Simulation summary

When the reactant-complex minimum on the gas-phase potential energy surface for SiCl₃(CH₂CH₂CH₃) + Si(O)(OSiH₃)₃ → SiCl₃(CHCH₂CH₃) + Si(OH)(OSiH₃)₃ (doublet; second reactant: a molecular model of a non-bridging oxygen, which is an Si-O radical; surface modeled: silica) is calculated with r²SCAN-D4//ωB97X-D3(BJ) (remark: not checked against measurements), the 298 K enthalpy referenced to the isolated reactants is -24.9 kJ/mol. When the reactant complex for gas-phase abstraction from Ga(C₂H₅)₃ by OH to give Ga(CH₃CH)(C₂H₅)₂ and H₂O (S = 1/2) is calculated with PBE0-D3(BJ)//ωB97X-D3(BJ) (remark: not checked against measurements), the 298 K enthalpy referenced to the isolated reactants is -190.6 kJ/mol. When the gas-phase MoO₂Br₂···Si(NH₂)₄ prereaction complex leading to MoO(NHSi(NH₂)₃)(OH)Br₂ (singlet; second reactant: a molecular model of an amino group; surface modeled: silicon nitride) is calculated with r²SCAN-D4//ωB97X-D3(BJ) (remark: not checked against measurements), the 298 K enthalpy referenced to the isolated reactants is -92.8 kJ/mol. We ran PBE0-D3(BJ)//ωB97X-D3(BJ) on the AlCl₃·(CH₃)₃CNH₂ adduct preceding gas-phase protolysis to Al((CH₃)₃CNH)Cl₂ and HCl (multiplicity: singlet) (remark: not checked against measurements) and found that its 298 K enthalpy referenced to the isolated reactants is -176.9 kJ/mol. We ran ωB97M-V//ωB97X-D3(BJ) on an intermediate of the gas-phase reaction HN(CH3)2 + SiCl(OSiH3)3 → HCl + Si(OSiH3)3(N(CH3)2) (singlet, whose only reacting bonds are the old H-N and the new Si-N; second reactant: a molecular model of a chloride; surface modeled: silica) (remark: not checked against measurements) and found that its 298 K enthalpy referenced to the isolated reactants is -20.4 kJ/mol. We ran ωB97M-V//ωB97X-D3(BJ) on the reactant complex of the gas-phase reaction RuCp2 + SiH(OSiH3)3 → RuHCp + Si(OSiH3)3(cyclo[CHCHCHCHCH]) (singlet; second reactant: a molecular model of a hydride; surface modeled: silica) (remark: not checked against measurements) and found that its 298 K enthalpy referenced to the isolated reactants is 102.9 kJ/mol. We ran r²SCAN-D4//ωB97X-D3(BJ) (ωB97X-V for some structures) on the reactant complex of the gas-phase oxidative addition Ru(cymene) + SiH2Cl2 → Ru(SiH2Cl)(cymene)Cl (triplet; cymene: p-cymene) (remark: not checked against measurements) and found that its 298 K enthalpy referenced to the isolated reactants is -18.2 kJ/mol. When the product-side complex on the gas-phase ligand-exchange pathway from TiF₄ + AlH₃ to TiHF₃ + AlH₂F (multiplicity: singlet) is calculated with r²SCAN-D4//ωB97X-D3(BJ) (remark: not checked against measurements), the 298 K enthalpy referenced to the isolated reactants is -98.1 kJ/mol. When the product complex (PC) for InCl₃ + HI → InCl₂I + HCl (protolysis, gas phase) (multiplicity: singlet) is calculated with ωB97M-V//ωB97X-D3(BJ) (remark: not checked against measurements), the 298 K enthalpy referenced to the isolated reactants is -59.3 kJ/mol. We ran r²SCAN-D4//ωB97X-D3(BJ) on the reactant complex of the gas-phase reaction HfCp2Cl2 + Si(OH)3(Si(OH)3) → Hf(Si(OH)3)Cp2Cl + SiCl(OH)3 (singlet; second reactant: a molecular model of an oxygen vacancy, which is an Si-Si bond; surface modeled: silica) (remark: not checked against measurements) and found that its 298 K enthalpy referenced to the isolated reactants is -37.6 kJ/mol. We ran PW6B95-D3(BJ)//ωB97X-D3(BJ) on the prereaction complex for gas-phase formation of CoH(SiHCl₂)(CO)₂(NO) from Co(CO)₂(NO) and SiH₂Cl₂ by oxidative addition (OA) (multiplicity: singlet) (remark: not checked against measurements; spin-contaminated) and found that its 298 K enthalpy referenced to the isolated reactants is -40.9 kJ/mol. When a ligand-transfer intermediate in the gas-phase reaction TiCl₄ + Al(C₂H₅)₃ → Ti(C₂H₅)Cl₃ + Al(C₂H₅)₂Cl (singlet spin state, old bonds retained alongside the new) is calculated with PW6B95-D3(BJ)//ωB97X-D3(BJ) (remark: not checked against measurements), the 298 K enthalpy referenced to the isolated reactants is -67.0 kJ/mol. We ran PBE0-D3(BJ)//ωB97X-D3(BJ) on the pre-reaction complex of the gas-phase protolysis TiBr₄ + CH₃OH → Ti(CH₃O)Br₃ + HBr (multiplicity: singlet) (remark: not checked against measurements) and found that its 298 K enthalpy referenced to the isolated reactants is -42.8 kJ/mol. We ran PW6B95-D3(BJ)//ωB97X-D3(BJ) on the reactant complex of the gas-phase reaction CH3CH2OH + Si(O)(OSiH3)3 → CH2CH2OH + Si(OH)(OSiH3)3 (doublet; second reactant: a molecular model of a non-bridging oxygen, which is an Si-O radical; surface modeled: silica) (remark: not checked against measurements) and found that its 298 K enthalpy referenced to the isolated reactants is -40.6 kJ/mol. We ran PBE0-D3(BJ)//ωB97X-D3(BJ) on the reactant complex of the gas-phase insertion Al(CH3)2Cl + SiCl2 → Al(SiCl3)(CH3)2 (singlet) (remark: not checked against measurements) and found that its 298 K enthalpy referenced to the isolated reactants is -91.0 kJ/mol. When the product complex of the gas-phase ligand exchange Ru(C2H5)Cp(CO)2 + AlH(CH3)2 → RuHCp(CO)2 + Al(C2H5)(CH3)2 (multiplicity: singlet) is calculated with PW6B95-D3(BJ)//ωB97X-D3(BJ) (remark: not checked against measurements), the 298 K enthalpy referenced to the isolated reactants is -110.0 kJ/mol.